Calculated properties

We ran r²SCAN on r²SCAN+rVV10 geometries on a Hf atom (in a molecule with no bond to the surface; bonded to 3 N and 5 C) of intact adsorbed HfCp(NMe2)3 on amorphous SiO2 with 4.1 OH groups/nm² (coverage = 0.69/nm2) (remark: one small patch, and a learned potential made the glass; the surface is metastable, as it has a lower form; at best metastable, as a reacted form is lower) and found that its Q_Bader of Hf (ground state) is 2.29 e, its final-state Bader charge of Hf, including the core-hole charge is 2.23 e and its Bader electrons gained by the adsorbate upon core-hole creation (overestimates the charge transfer) is 0.08.
We ran r²SCAN with HSE06 band edges on the Re_In defect in ZnInGaO4 (R3m) (dopant-favourable growth limit, (Δμ_Re, Δμ_In) = (0, -0.93) eV with respect to the elements) (remark: not checked against measurements) and found that its energy of formation for net charge +3 with the electron chemical potential at the VBM is -4.31 eV, its energy of formation for net charge +2 with the electron chemical potential at the VBM is -3.31 eV, its energy of formation for net charge +1 with the electron chemical potential at the VBM is -1.81 eV and its defect formation energy at mid-gap is -0.30 eV.
When an inhibitor layer of acetic acid (bound by AcOH → C2H3O2* + ½ H2) on Ru(0001) (clean surface) (in-plane cell area 1.57 nm²) is calculated with rev-vdW-DF2//r²SCAN+rVV10 (remark: r2SCAN+rVV10 missed its lab check on layers' densities and losses), the maximum coverage before sites run out or added molecules gain over 1.2 eV less than the first is 7.6 molecules per nm².